{"formula": "orthorhombic intermetallic Au5CuNi3", "sg": "Fmm2, #42", "xc": "SevenNet-0 (machine-learned potential)", "remark": "doubtful: it relaxed to a cell whose proportions differ from the given one's by over 8%", "aggregate shear-wave velocity V_S [km/s]": 1.169, "θ_D from elastic constants [K]": 160.1}
{"formula": "orthorhombic intermetallic La4PtCu3", "sg": "Pmm2, #25", "xc": "GGA-PBEsol", "aggregate shear-wave velocity V_S [km/s]": 1.279, "θ_D from elastic constants [K]": 149.3}
{"formula": "tetragonal iron palladium boride Fe2PdB2", "sg": "P4/mbm, #127", "xc": "GGA-PBEsol", "aggregate shear-wave velocity V_S [km/s]": 3.300, "θ_D from elastic constants [K]": 523.7}
{"formula": "orthorhombic intermetallic RhAg6Au2", "sg": "Immm, #71", "xc": "PET-OMat-S (machine-learned potential)", "aggregate shear-wave velocity V_S [km/s]": 1.501, "θ_D from elastic constants [K]": 194.8}
{"formula": "orthorhombic intermetallic TaVCo10Cu4", "sg": "Cmmm, #65", "xc": "PET-OMat-S (machine-learned potential)", "aggregate shear-wave velocity V_S [km/s]": 2.825, "θ_D from elastic constants [K]": 416.4}
{"formula": "monoclinic BaSr3N2FBr", "sg": "P2/m, #10", "xc": "SevenNet-0+D3(BJ) (machine-learned potential)", "aggregate shear-wave velocity V_S [km/s]": 2.208, "θ_D from elastic constants [K]": 259.1}
{"formula": "tetragonal intermetallic Zr2TiFe2Cu", "sg": "I4/mmm, #139", "xc": "PET-OMat-S (machine-learned potential)", "aggregate shear-wave velocity V_S [km/s]": 2.331, "θ_D from elastic constants [K]": 313.4}
{"formula": "orthorhombic intermetallic PtAlIn3Ga", "sg": "I212121, #24", "xc": "MACE-MPA-0 (machine-learned potential)", "aggregate shear-wave velocity V_S [km/s]": 1.600, "θ_D from elastic constants [K]": 189.5}
{"formula": "tetragonal ZnAlGaSiAs4", "sg": "I-4, #82", "xc": "r²SCAN", "aggregate shear-wave velocity V_S [km/s]": 3.208, "θ_D from elastic constants [K]": 377.2}
{"formula": "Co8Al", "sg": "I4/mmm", "xc": "GGA-PBEsol", "aggregate shear-wave velocity V_S [km/s]": 3.479, "θ_D from elastic constants [K]": 525.8}
{"formula": "monoclinic ordered K0.75Na0.25CuS", "sg": "C2/m, #12", "xc": "PET-MAD-S 1.6+D3(BJ) (machine-learned potential)", "aggregate shear-wave velocity V_S [km/s]": 2.875, "θ_D from elastic constants [K]": 349.1}
{"formula": "Mg2Pb2TeSSe2", "sg": "P-1", "xc": "SevenNet-l3i5 (machine-learned potential)", "aggregate shear-wave velocity V_S [km/s]": 1.837, "θ_D from elastic constants [K]": 205.8}
{"formula": "rhombohedral Ba3SiGe2O9", "sg": "R-3m, #166", "xc": "GGA-PBEsol", "aggregate shear-wave velocity V_S [km/s]": 3.433, "θ_D from elastic constants [K]": 487.9}
{"formula": "PdPt5Sn8", "sg": "P2/m", "xc": "MACE-MPA-0 (machine-learned potential)", "aggregate shear-wave velocity V_S [km/s]": 1.582, "θ_D from elastic constants [K]": 189.9}
{"formula": "monoclinic ordered CuCNSe0.5S0.5", "sg": "Cm, #8", "xc": "PET-OMAD-S (machine-learned potential)", "aggregate shear-wave velocity V_S [km/s]": 2.169, "θ_D from elastic constants [K]": 278.2}
{"formula": "triclinic cesium tin bismuth antimonide Cs6Sn2BiSb5", "sg": "P1, #1", "xc": "PET-MAD-S 1.6 (machine-learned potential)", "aggregate shear-wave velocity V_S [km/s]": 1.393, "θ_D from elastic constants [K]": 129.0}
{"formula": "Co2PdPtNi5", "sg": "Cm", "xc": "EAM (force field)", "aggregate shear-wave velocity V_S [km/s]": 2.381, "θ_D from elastic constants [K]": 351.0}
{"formula": "orthorhombic intermetallic Co2Rh3NiAl6", "sg": "Immm, #71", "xc": "PET-OMat-S (machine-learned potential)", "aggregate shear-wave velocity V_S [km/s]": 2.819, "θ_D from elastic constants [K]": 404.5}
{"formula": "tetragonal intermetallic HfTa3", "sg": "P4/mmm, #123", "xc": "GGA-PBEsol", "aggregate shear-wave velocity V_S [km/s]": 1.830, "θ_D from elastic constants [K]": 232.3}
{"formula": "Mn3FeB4", "sg": "Pc", "xc": "MACE-MPA-0 (machine-learned potential)", "aggregate shear-wave velocity V_S [km/s]": 5.358, "θ_D from elastic constants [K]": 886.2}
{"formula": "CoNi5", "sg": "P-6m2", "xc": "r²SCAN", "aggregate shear-wave velocity V_S [km/s]": 3.241, "θ_D from elastic constants [K]": 491.6}
{"formula": "rhombohedral KNa2Au3AsP", "sg": "R3m, #160", "xc": "PET-OMAD-S+D3(BJ) (machine-learned potential)", "aggregate shear-wave velocity V_S [km/s]": 1.519, "θ_D from elastic constants [K]": 182.0}
{"formula": "orthorhombic ordered AuCu2Mg0.5Zn0.5", "sg": "C222, #21", "xc": "r²SCAN", "aggregate shear-wave velocity V_S [km/s]": 1.819, "θ_D from elastic constants [K]": 253.8}
{"formula": "Y6Cu6In2Ge", "sg": "C2/m", "xc": "PET-OMAD-S (machine-learned potential)", "aggregate shear-wave velocity V_S [km/s]": 2.023, "θ_D from elastic constants [K]": 249.0}